Simulation summary

* Sc3RhGa3Ge2 (P-62m): DFT (r2SCAN) elastic stiffness constant C11 189 GPa, elastic stiffness constant C12 62.8 GPa, elastic stiffness constant C13 73.1 GPa, elastic stiffness constant C33 206 GPa, elastic stiffness constant C44 89.9 GPa
* Ba4Fe2S4I5 (I4/m, tetragonal): r²SCAN+rVV10 elastic stiffness constant C16 2.3 GPa
* ordered LaSn2.5Ge0.5 (I4mm, tetragonal): DFT (r2SCAN) elastic stiffness constant C11 88.1 GPa, elastic stiffness constant C12 28.6 GPa, elastic stiffness constant C13 39.0 GPa, elastic stiffness constant C33 74.6 GPa, elastic stiffness constant C44 35.0 GPa, elastic stiffness constant C66 18.3 GPa
* lithium tantalum oxide (Li5TaO5) (C2/c, monoclinic): DFT (r2SCAN) elastic stiffness constant C46 14.8 GPa
* Zr-Fe-Co compound Zr6FeCo (Amm2, orthorhombic): DFT (r2SCAN) elastic stiffness constant C11 134 GPa, elastic stiffness constant C12 86.4 GPa, elastic stiffness constant C13 82.7 GPa, elastic stiffness constant C22 166 GPa, elastic stiffness constant C23 62.1 GPa, elastic stiffness constant C33 139 GPa
* magnesium vanadium oxide (MgV4O10) (P-1, triclinic): r²SCAN+U elastic stiffness constant C44 25.2 GPa, elastic stiffness constant C55 39.8 GPa, elastic stiffness constant C66 30.2 GPa, elastic stiffness constant C14 11.4 GPa, elastic stiffness constant C15 -0.6 GPa, elastic stiffness constant C16 3.1 GPa
* Sc-Ir-Pd compound Sc4IrPd2 (R-3m, rhombohedral): DFT (r2SCAN) elastic stiffness constant C11 171 GPa, elastic stiffness constant C12 75.6 GPa, elastic stiffness constant C13 76.0 GPa, elastic stiffness constant C33 145 GPa, elastic stiffness constant C44 58.2 GPa, elastic stiffness constant C14 14.8 GPa
* calcium zirconium vanadium oxide (Ca2ZrVO6) (C2/m, monoclinic): r²SCAN+U elastic stiffness constant C46 -8.0 GPa
* ytterbium copper silicide (YbCuSi) (P6_3/mmc, hexagonal): DFT (r2SCAN) elastic stiffness constant C11 181 GPa, elastic stiffness constant C12 63.0 GPa, elastic stiffness constant C13 57.3 GPa, elastic stiffness constant C33 78.3 GPa, elastic stiffness constant C44 53.6 GPa
* La-Mg-Rh-Ga compound La2MgRh3Ga4 (P-4m2, tetragonal): DFT (r2SCAN) elastic stiffness constant C11 105 GPa, elastic stiffness constant C12 98.1 GPa, elastic stiffness constant C13 93.3 GPa, elastic stiffness constant C33 138 GPa, elastic stiffness constant C44 39.8 GPa, elastic stiffness constant C66 10.7 GPa
* RuC3O3Br2 (C2/m): r²SCAN+rVV10 elastic stiffness constant C11 20.6 GPa, elastic stiffness constant C12 6.1 GPa, elastic stiffness constant C13 10.7 GPa, elastic stiffness constant C22 25.7 GPa, elastic stiffness constant C23 8.6 GPa, elastic stiffness constant C33 20.5 GPa
* zirconium nickel silicide (ZrNi5Si2) (Immm, orthorhombic): DFT (r2SCAN) elastic stiffness constant C44 55.3 GPa, elastic stiffness constant C55 116 GPa, elastic stiffness constant C66 77.1 GPa
* Mn3In2Sb3O14 (C2/m, monoclinic): r²SCAN+U elastic stiffness constant C11 293 GPa, elastic stiffness constant C12 115 GPa, elastic stiffness constant C13 119 GPa, elastic stiffness constant C22 335 GPa, elastic stiffness constant C23 123 GPa, elastic stiffness constant C33 252 GPa
* Na5Pr4Si4O16F (I-4): DFT (r2SCAN) elastic stiffness constant C16 2.3 GPa
* magnesium cobalt phosphide (Mg4Co7P6) (Im-3m, cubic): DFT (r2SCAN) elastic stiffness constant C11 307 GPa, elastic stiffness constant C12 91.1 GPa, elastic stiffness constant C44 120 GPa
* Ni2BiTe (P-6m2): DFT (r2SCAN) elastic stiffness constant C11 163 GPa, elastic stiffness constant C12 81.2 GPa, elastic stiffness constant C13 76.2 GPa, elastic stiffness constant C33 155 GPa, elastic stiffness constant C44 42.1 GPa